[r²SCAN] tetragonal BaMg₂Ge₂ [I4/mmm]: high-frequency edge of the phonon DOS = 273 cm⁻¹, first moment of the normalized phonon density of states = 156 cm⁻¹, Debye temp. (from avg. phonon frequency) = 299 K, largest phonon band gap = 0 cm⁻¹, zero-point energy (ZPE) = 28.9 meV atom⁻¹, constant-volume specific heat capacity at 298 K = 0.356 kJ/(kg K)
[r²SCAN] rhombohedral La₂MgSiO₆ [R3̄]: ωLO,max = 757 cm⁻¹
[GGA-PBEsol] hexagonal CrPd₅ [P6̄2m]: current-weighted MFP at 300 K = 2.3 nm, magnitude of the current spin polarization = 0.0 %
[r²SCAN] monoclinic BaSi₂O₅: Ba-projected mean phonon frequency = 91 cm⁻¹, Si-projected mean phonon frequency = 598 cm⁻¹, O-projected mean phonon frequency = 499 cm⁻¹
[r2SCAN+U] NiCrF6 [R-3]: volume = 12 Å3/atom
[r2SCAN+rVV10] rhombohedral PbBi₂Po₂S₂ [R3̄m]: mean force-constant self-term for Pb = 47 N/m, mean force-constant self-term for Bi = 80 N/m, mean force-constant self-term for Po = 81 N/m, mean force-constant self-term for S = 49 N/m
[r²SCAN] monoclinic CH₃NH₃AsO₂·H₂O [P2₁]: n for E ∥ (θ = 63° from z, φ = 0° from x) = 1.555, n for E ∥ (θ = 27° from z, φ = 180° from x) = 1.602, index of refraction for b-polarized light = 1.662
[r2SCAN+U] SrNiRuO6 [C2]: minimum nickel–oxygen bond distance d_min = 1.85 angstrom, minimum ruthenium–oxygen bond distance d_min = 1.87 angstrom, minimum strontium–oxygen bond distance d_min = 2.48 angstrom